Computed values

HISS run on chalcopyrite BeSnAs2 [I-42d] finished: volume per atom = 21.8 Å3/atom
DFT (r2SCAN) run on Si1 Zn4 [No. 229] finished: volume per atom = 17.6 Å3/atom
hybrid DFT (HSE06) run on Ca1 Cu1 [No. 63] finished: volume per atom = 24.7 Å3/atom
PET-OMat-S (machine-learned potential) run on ordered Mg₀.₅Zn₀.₅O [No. 156], +1% biaxial strain in the (0001) plane finished: volume per atom = 12.4 Å3/atom